Calculated properties

bare Al(111), ordered monolayer of the carboxylic acid C5H10O2 (R-COOH → RCOO* + ½ H2, R = butyl), 3.63 molecules per nm², 1 per cell | optB88-vdW on rev-vdW-DF2 geometries (remark: this kind of calculation missed its lab check; such changes were mostly too negative; noisy by about 0.05 eV; a thicker slab binds a little more weakly) | work function shift ΔΦ on coating: -1.22 eV
bare Ni(111), ordered monolayer of C6H6O (R-OH → RO* + ½ H2, R = phenyl), 3.21 molecules per nm², 1 per cell | BEEF-vdW on rev-vdW-DF2 geometries (remark: this kind of calculation missed its lab check; such changes were mostly too negative) | work function shift ΔΦ on coating: -1.32 eV
bare AlN(10-10), ordered monolayer of the carboxylic acid C8H8O2 (R-COOH → RCOO* + H*, R = benzyl, H* on a surface anion), 3.24 molecules per nm², 1 per cell | rev-vdW-DF2 (remark: this kind of calculation missed its lab check; such changes were mostly too negative) | WF shift vs. uncoated substrate (flat-band vacuum-level step): -1.35 eV
clean rhodium (111) surface, ordered monolayer of the carboxylic acid C12H24O2 (R-COOH → RCOO* + ½ H2, R = undecyl), packing density 5.36 molecules/nm², 1 per supercell | rev-vdW-DF2 (remark: this kind of calculation missed its lab check; such changes were mostly too negative) | work function shift ΔΦ on coating: -1.76 eV
clean copper (100) surface, ordered monolayer of the alcohol C10H5F17O (R-OH → RO* + ½ H2, R = 1H,1H,2H,2H-perfluorodecyl), packing density 3.16 molecules/nm², 1 per supercell | rev-vdW-DF2 (remark: this kind of calculation missed its lab check; such changes were mostly too negative) | work function shift ΔΦ on coating: 0.49 eV
clean ruthenium (10$\bar{1}$0) surface, ordered monolayer of the carboxylic acid C9H18O2 (R-COOH → RCOO* + ½ H2, R = octyl), packing density 4.36 molecules/nm², 1 per supercell | BEEF-vdW on rev-vdW-DF2 geometries (remark: this kind of calculation missed its lab check; such changes were mostly too negative) | work function shift ΔΦ on coating: -1.21 eV
hydroxylated rutile SnO2(110), with 4.7 terminal OH and 4.7 bridging OH per nm², ordered monolayer of the silanetriol C8H20O3Si (O-H* + R-Si(OH)3 → O-Si(OH)2R* + H2O, R = octyl), packing density 4.66 molecules/nm², 2 per supercell | optB88-vdW on rev-vdW-DF2 geometries (remark: this kind of calculation missed its lab check; sensitive to the slab's thickness; such changes were mostly too negative; the silanes aren't cross-linked) | WF shift vs. uncoated substrate (flat-band vacuum-level step): -0.04 eV
clean tantalum (110) surface, ordered monolayer of the amine C18H39N (R-NH2 → RNH2*, R = octadecyl), packing density 4.35 molecules/nm², 1 per supercell | optB88-vdW on rev-vdW-DF2 geometries (remark: this kind of calculation missed its lab check; such changes were mostly too negative; noisy by about 0.05 eV) | work function shift ΔΦ on coating: -2.79 eV
adsorbate-free monoclinic ZrO$_2$(001) surface, ordered monolayer of the thiol C6H6S (R-SH → RS* + H*, R = phenyl, H* on a surface anion), packing density 3.73 molecules/nm², 1 per supercell | r2SCAN+rVV10 on rev-vdW-DF2 geometries (remark: this kind of calculation missed its lab check; such changes were mostly too negative; the surface may rebuild to a lower form) | WF shift vs. uncoated substrate (flat-band vacuum-level step): -1.03 eV
clean (1$\bar{1}$02) facet of α-phase Al$_2$O$_3$, ordered monolayer of the phosphonic acid C12H27O3P (R-PO(OH)2 → RPO3H* + H*, R = dodecyl, H* on a surface anion), packing density 4.11 molecules/nm², 1 per supercell | BEEF-vdW on rev-vdW-DF2 geometries (remark: this kind of calculation missed its lab check; such changes were mostly too negative) | WF shift vs. uncoated substrate (flat-band vacuum-level step): -1.05 eV